Computed values

| formula | system | method | In–N(leaving group) distance [Å] | In–Br distance to the incoming group [Å] | bond angle between the newly attached and departing groups [°] |
|---|---|---|---|---|---|
| the third intermediate in the aqueous oxidation of the In-N bond of InCl2(H2O)-NH2 (a cluster model of InN) by Br2 | 3 further explicit waters, etchant at 1 mol/L, multistep oxidation; at this point: with the bond whole and a new group other than water on the metal after the oxidant has split | B3LYP-D4/C-PCM | 2.373 | 2.643 | 83 |